First-principles data

| Crystal | Case | Theory | Remark | Length of the shortest copper–copper bond [Å] | Longest Cu–Cu bond [Å] | Substrate–adsorbate bond distance d(Cu–S) [Å] |
|---|---|---|---|---|---|---|
| bare Cu(111) | surface Cu atom (bonded to 9 Cu, and to S of the adsorbate; 0.1 Å above the adsorbate-free surface's top heavy atom; one of 2 alike) beside the adsorbed product of the step EtSH → SEt* + H* (EtSH dissociates at a bond to H), coverage 1.14 per nm² | r²SCAN+rVV10 | the product may have lower forms | 2.48 | 2.62 | 2.25 |